Compound & Symmetry & System & Theory & Result \\
\hline
ordered InP$_{0.4}$As$_{0.6}$(11$\bar{2}$0) surface & R3m, no. 160 & 4.3 Å film & GGA-PBE & ionization energy 5.22 eV \\
ordered WGe$_{0.5}$Si$_{1.5}$(010) surface & Amm2, no. 38 & 4.6 Å film & PET-OMAD-S (machine-learned potential) & surface energy 2.10 J/m2 \\
CsCl-type NiAl & - & - & GGA-PBE & density of states within about 0.2 eV of the Fermi level 0.413 states/eV per atom; mean Fermi velocity 7.012 10⁵ m/s \\
ScInN2 & P2/m & - & rev-vdW-DF2 & computed widest gap near the Fermi level 1.220 eV; computed gap between filled and empty levels 1.220 eV \\